DFT results

- wurtzite Al0.67Sc0.33N with Ca on 4.17% of the cation sites and Ti on 4.17% of the cation sites, stress-free, one quasi-random Al28Sc16Ti2Ca2N48 cell: r²SCAN+rVV10 (remark: the same calculation in HSE06 missed its lab check) calculated electronic band gap (counting any defect levels) 2.80 eV
- La,Ti-codoped polar orthorhombic (Pca2_1) Hf0.5Zr0.5O2 with La on 6.25% and Ti on 3.12% of the cation sites and compensating vacancies on 1.56% of the O sites, unstressed, one Zr15Hf14La2TiO63 SQS, +P to −P along the lowest unconstrained path located, 32 f.u. switched: HSE06 on r²SCAN+rVV10 geometries calculated electronic band gap (at the transition state) 4.71 eV
- anatase TiO2 with 1 Sr for Ti and 1 O vacancy in 12 formula units, lowest arrangement found, stress-free, space group P1: DD-PBE0 on r²SCAN+rVV10 geometries (remark: not checked against measurements; the anatase cell is partly reconstructed) calculated electronic band gap 4.23 eV
- antipolar orthorhombic (Pbca) HfO2 with Al on 3.12% of the cation sites and Nb on 3.12% of the cation sites, stress-free, one quasi-random Hf30AlNbO64 cell: HSE06 on r²SCAN+rVV10 geometries (remark: not checked against measurements) calculated electronic band gap (counting any defect levels) 4.67 eV
- rutile-structured TiO2 with Gd-for-Ti and F-for-O substitutions (1 and 1, respectively, per 8-f.u. supercell), stress-free P1 structure, lowest-energy arrangement identified: DD-PBE0 on r²SCAN+rVV10 geometries (remark: not checked against measurements; 4f levels left out) calculated electronic band gap 3.69 eV
- P42/nmc-phase HfO2 whose cation sites are 6.25% Cr and whose O sites are 1.56% vacant, the vacancies compensating the dopant, σ = 0, single SQS configuration, Hf30Cr2O63: DFT (LDA) (remark: not checked against measurements; the tetragonal cell is distorted, and is tetragonal only on average) calculated electronic band gap (counting any defect levels) 0.93 eV
- polar orthorhombic Hf0.5Zr0.5O2 (space group 29) with cation-site Sc at 12.5% and compensating O vacancies on 3.12% of the O sublattice, (001) film, in-plane biaxial strain 0%, a single quasi-random Hf14Zr14Sc4O62 configuration: HSE06 on r²SCAN+rVV10 geometries (remark: not checked against measurements) calculated electronic band gap (counting any defect levels) 5.24 eV
- P42/nmc-phase Hf0.5Zr0.5O2 whose cation sites are 6.25% Y and whose O sites are 1.56% vacant, the vacancies compensating the dopant, coherent with the (111) plane of the polar phase at +1% biaxial strain, in its own most stable orientation, one SQS supercell (Hf15Zr15Y2O63): DFT-PBEsol (remark: not checked against measurements; the tetragonal cell is distorted, and is tetragonal only on average) calculated electronic band gap (counting any defect levels) 4.00 eV
- polar orthorhombic HfO2 (space group 29) with cation-site Mg at 6.25% and compensating O vacancies on 3.12% of the O sublattice, zero stress, single Hf30Mg2O62 SQS, homogeneous polarization switching via the tetragonal phase: HSE06 on r²SCAN+rVV10 geometries (remark: the tetragonal structure is distorted) calculated electronic band gap (at the transition state) 5.86 eV
- Si-doped wurtzite Al0.75Sc0.25N with Si on 6.25% of cation sites and charge-compensating vacancies on 2.08% of cation sites, (0001) film, in-plane biaxial strain +1%, a single quasi-random Al32Sc12Si3N48 configuration: HSE06 on r²SCAN+rVV10 geometries (remark: this method missed its lab check) calculated electronic band gap (counting any defect levels) 3.97 eV
- polar orthorhombic Hf0.5Zr0.5O2 (space group Pca2_1) with 12.5% of the cations replaced by Y and 12.5% by Ta, cell relaxed to zero stress, single Hf12Zr12Y4Ta4O64 SQS, all units switched together through Pbcm, oxygen penetrating the cation planes: HSE06 on r²SCAN+rVV10 geometries calculated electronic band gap (at the transition state) 5.07 eV
- polar orthorhombic Hf0.5Zr0.5O2 (space group 29) with cation-site Ga at 6.25% and compensating O vacancies on 1.56% of the O sublattice, (001)-oriented film at +1% epitaxial strain, biaxial, one Hf15Zr15Ga2O63 special quasirandom structure, uniform switching in which polar layers become spacers and vice versa: HSE06 on r²SCAN+rVV10 geometries calculated electronic band gap (at the transition state) 5.09 eV
- polar orthorhombic HfO2 (space group 29) with cation-site Sr at 6.25% and compensating O vacancies on 3.12% of the O sublattice, σ = 0, single SQS configuration, Hf30Sr2O62: r²SCAN+rVV10 (remark: not checked against measurements) calculated electronic band gap (counting any defect levels) 4.08 eV
- rutile TiO2/SiO2 (100) superlattice, 7/1 cation-plane stacking, zero stress, P2/m symmetry: HSE06 on r²SCAN+rVV10 geometries (remark: not checked against measurements) calculated electronic band gap 3.26 eV
- polar orthorhombic ZrO2 (space group 29) with cation-site Y at 6.25% and compensating O vacancies on 1.56% of the O sublattice, (001) film, in-plane biaxial strain +1%, a single quasi-random Zr30Y2O63 configuration: r²SCAN+rVV10 (remark: not checked against measurements) calculated electronic band gap (counting any defect levels) 3.72 eV
- zinc blende AlN with Mg on 16.7% of the cation sites and Zr on 16.7% of the cation sites, stress-free, one quasi-random Al32Mg8Zr8N48 cell: HSE06 on r²SCAN+rVV10 geometries (remark: this method missed its lab check) calculated electronic band gap (counting any defect levels) 3.17 eV